Computed values

Crystal  Space group  Case  Theory  Remark  Result
CuYCl4  I-4  -  r2SCAN meta-GGA  without LO-TO splitting  top optical phonon 301 cm⁻¹
SnSe2O6  P2_1/c  +2.4% biaxial strain in the (100) plane  r2SCAN meta-GGA  -  volume 15.5 Å³ per atom
YAlO3  Imma  -3% uniaxial strain along [100]  DD-r²SCANH+SOC  -  calculated smallest direct gap 7.238 eV
Ta2NbN3  P-62c  -  LAK  -  energy of formation -1.29 eV per atom
Sr2PdPtCd6  Amm2  -  BEEF-vdW  doubtful  density of states within about 0.2 eV of the Fermi level 0.503 states/eV per atom
NbTiS4  P-1  -  HSE06+D3(BJ)  -  density of states within about 0.4 eV of the Fermi level 0.320 states/eV per atom; highest zone-centre vibration of the computed cell 435.3 cm⁻¹
Cs2NaGaF6  Fm-3m  -  GGA-PBEsol  -  static permittivity 7.4
Ti4NbCo  P4/mmm  -  HSE06 hybrid DFT  -  lowest optical phonon at the zone centre (negative if imaginary) 104.0 cm⁻¹
WSnSe3Te  P3m1  -  rVV10  -  volume 25.1 Å³ per atom
Mg3BiI3  Pm  -  r2SCAN meta-GGA  without LO-TO splitting  top optical phonon 289 cm⁻¹
La2CuAl3  Cm  -  r2SCAN meta-GGA  -  density of states within about 0.2 eV of the Fermi level 0.410 states/eV per atom; Drude plasma energy (mean over directions) 1.852 eV; resistivity times mean free path, ρλ (mean over directions) 52.89 10⁻¹⁶ Ω m²
Pt5InGa  P4/mmm  -  PET-MAD-S 1.6 (machine-learned potential)  -  elastic constant C44 73.93 GPa; Poisson's ratio (Hill average) 0.344; longitudinal speed of sound in a polycrystal 3.931 km/s; transverse speed of sound in a polycrystal 1.917 km/s; elastic Debye temperature 252.4 K